Computed values

1. bare Cu(111) surface versus a methylated amorphous SiO2 surface used to model SiOCH, with 2.8 Si-CH3 and 1.4 OH per nm², initial uptake of SiH2I2 after the inhibitor butanethiol (100 Pa; a full layer wherever it stays), precursor at 10 Pa: transition-state theory on rev-vdW-DF2//r²SCAN+rVV10 (no better than guessing on published processes) (remark: this method missed its lab check on sticking probabilities; first steps on ideal surfaces, not a film's selectivity; one patch of a glass that a learned potential made; the limits are for a further step that takes 1 s or no time; the slab may have a lower form; this approach missed its lab check on selectivity) lower limit of log_10[R_uptake(Cu(111))/R_uptake(SiOCH)] at 250 °C -14.8, upper limit of log10 of the uptake rate on Cu(111) over that on SiOCH at 250 °C -12.3